DFT results

| Formula | Space group | Functional | Remark | Enthalpy of formation [eV per atom] |
|---|---|---|---|---|
| YSm<sub>2</sub>Zn | P4mm | PET-OMat-S (machine-learned potential) | - | -0.17 |
| BiZr<sub>2</sub>Ti<sub>2</sub>Sb | Cmcm | r2SCAN+SOC | - | -0.36 |
| Sn<sub>2</sub>Mo<sub>2</sub>LaC | P4/mmm | DFT (r2SCAN) | - | -0.23 |
| VTaTi<sub>2</sub>C<sub>4</sub> | P2/m | DFT (r2SCAN) | - | -0.88 |
| ZnCd<sub>6</sub>S<sub>7</sub> | R3m | BEEF-vdW | doubtful: it includes the strain energy of another functional's geometry | -0.69 |
| kagome-staircase V<sub>2</sub>Ni<sub>3</sub>O<sub>8</sub> | - | hybrid DFT (HSE06) | - | -2.04 |
| MgCsN<sub>3</sub>O<sub>6</sub> | R3 | DFT (PBEsol) | - | -0.98 |
| Al<sub>3</sub>Ga<sub>2</sub>As<sub>5</sub> | Cm | DFT (LDA) | - | -0.41 |